DFT results

r²SCAN gives WIr<sub>3</sub> [Pmmn, #59] a PDOS(E<sub>F</sub>) of tungsten 5d orbitals per eV per atom of W of 0.27 and a PDOS(E<sub>F</sub>) of iridium 5d orbitals per eV per atom of Ir of 0.56.

r²SCAN predicts that Co<sub>3</sub>IrSb<sub>12</sub> [R-3, #148] has a Co 3d orbital occupancy per atom of 8.0, a Co 3d-band center vs. VBM (occupied states) of -1.91 eV, an Ir 5d orbital occupancy per atom of 8.2, an Ir 5d-band center vs. VBM (occupied states) of -3.25 eV, a Sb 5s orbital occupancy per atom of 1.7 and a Sb 5s-band center vs. VBM (occupied states) of -9.52 eV.

r²SCAN gives Mg2Au4ZnSn [R-3m] a real part of the relative permittivity at 633 nm of -24 and an optical dielectric constant (imaginary part, 633 nm) of 25.

r²SCAN predicts that Cs<sub>3</sub>GeF<sub>7</sub> [P4/mbm, #127] has a Pugh's ductility index (B/G) of 2.39, a longitudinal wave velocity of 2.99 km s⁻¹, a shear wave velocity of 1.55 km s⁻¹, a v<sub>m</sub> of 1.74 km s⁻¹, a T<sub>Debye</sub> of 191 K and a minimum lattice thermal conductivity of 0.46 W/m-K.

r2SCAN+rVV10 predicts that SrPb<sub>2</sub>Br<sub>6</sub> [R-3m, #166] has a V/N of 35.5 Å³ per atom.

r²SCAN predicts that Ni<sub>2</sub>IrInB [P4/mmm, #123] has a ρλ figure of merit along the worst transport axis of 15.9 ×10⁻¹⁶ Ω m².

r²SCAN predicts that Zr<sub>5</sub>CoBi<sub>3</sub> [P6<sub>3</sub>/mcm, #193] has a V/N of 21.9 Å³ per atom.

r²SCAN gives Sc2GaGe2 [P4/mbm] a Bader partial charge averaged over Sc sites of 1.49 e, a Bader partial charge averaged over Ga sites of -0.35 e and a Bader partial charge averaged over Ge sites of -1.31 e.